First-principles data

HSE06 predicts that the S-Li pair (S_N–Li_Ga) in GaN (M_tot = 2 μ_B at q = +1, M_tot = 1 μ_B at q = 0) (remark: from an extrapolated curve; such values missed their lab check) has an E_rel (q = +1, from the q = 0 geometry) of 0.56 eV and a dimensionless Huang–Rhys coupling constant S for the defect relaxing in charge state +1 from its charge 0 geometry of 14.

HSE06 predicts that the vacancy-Hf pair (v_Ga–Hf_Ga) in β-Ga2O3 (4-fold O-coordinated Ga site (mean distance 1.84 Å) and 4-fold O-coordinated Ga site (mean distance 1.84 Å), total magnetic moment 1 μB for q = -1 and 0 μB for q = -2, metastable configuration for q = -2) (remark: it has rearranged away from the named sites; one charge is never the lowest (negative U); such values missed their lab check) has an E_rel (q = -1, from the q = -2 geometry) of 1.14 eV, a dimensionless Huang–Rhys coupling constant S for the defect relaxing in charge state -1 from its charge -2 geometry of 29, an effective harmonic phonon energy of the q = -1 potential energy curve in the -1/-2 configuration coordinate diagram of 33 meV, an E_rel (q = -2, from the q = -1 geometry) of 1.33 eV, a dimensionless Huang–Rhys coupling constant S for the defect relaxing in charge state -2 from its charge -1 geometry of 31 and an effective harmonic phonon energy of the q = -2 potential energy curve in the -1/-2 configuration coordinate diagram of 37 meV.

HSE06 gives the H-F pair (H_i–F_O) in α-quartz O2Si (P3221) (M_tot = 1 μ_B at q = +1, M_tot = 0 μ_B at q = 0) (remark: one charge is never the lowest (negative U); from an extrapolated curve; such values missed their lab check) an E_rel (q = +1, from the q = 0 geometry) of 1.84 eV.

r2SCAN predicts that the N-N pair (N_O–N_O) in monoclinic HfO2 (at O sites with 3 Hf neighbors (average 2.08 Å) and 3 Hf neighbors (average 2.08 Å), spin moment 2 μB in the +2 charge state and 1 μB in the +1 charge state) (remark: the spin is unsure; such values missed their lab check) has an E_rel (q = +2, from the q = +1 geometry) of 1.17 eV, a dimensionless Huang–Rhys coupling constant S for the defect relaxing in charge state +2 from its charge +1 geometry of 29, an effective harmonic phonon energy of the q = +2 potential energy curve in the +2/+1 configuration coordinate diagram of 34 meV, an E_rel (q = +1, from the q = +2 geometry) of 1.15 eV, a dimensionless Huang–Rhys coupling constant S for the defect relaxing in charge state +1 from its charge +2 geometry of 29 and an effective harmonic phonon energy of the q = +1 potential energy curve in the +2/+1 configuration coordinate diagram of 34 meV.